crystal  system  theory  remark  energy relative to the polar form [meV per 4-atom cell]
single-layer SnS with the SnS structure  at +4% strain along the zigzag axis with the other axis held, in a form that is relaxed from a start with the two planes slid opposite ways, and the metals close together between the chalcogens, on the polar form's lattice  r²SCAN+rVV10  not checked against measurements  391.78
monolayer SiS in the SnS structure  in a form with the polar displacement along the diagonal, on its own relaxed lattice  DFT-LDA  not checked against measurements; the gap closes away from the polar form, so it's sensitive to the k-mesh; the gap closes, so it's sensitive to the k-mesh  128.97
monolayer PbSnSSe in the SnS structure (Sn, S above, Pb, Se below)  in a form with no polar shift, on its own relaxed lattice  DFT (PBEsol)  not checked against measurements  27.11
SnS-type SnSiSe2 monolayer, SiSe side up and SnSe side down  in a form with no polar shift, on the polar form's lattice  DFT (r2SCAN)  not checked against measurements; the gap closes away from the polar form, so it's sensitive to the k-mesh  871.91
SnS-type SnSiS2 monolayer, SiS side up and SnS side down  in a form with the polar displacement turned along the zigzag axis, on the polar form's lattice  DFT-LDA  not checked against measurements; the gap closes away from the polar form, so it's sensitive to the k-mesh  305.91
SnS-type SiGeS2 monolayer, SiS side up and GeS side down  in a form with the cell's two metals shifted opposite ways, on the polar form's lattice  DFT (r2SCAN)  not checked against measurements; the gap closes away from the polar form, so it's sensitive to the k-mesh  316.45
monolayer SnGeSeTe in the SnS structure (Ge, Te above, Sn, Se below)  in a form with no polar shift, on its own relaxed lattice  DFT-LDA  not checked against measurements  1.68
SnS-type monolayer Pb2SSe with Pb and S in the upper half and Pb and Se in the lower half  in a form with no polar shift, on its own relaxed lattice  r²SCAN+rVV10  not checked against measurements  2.35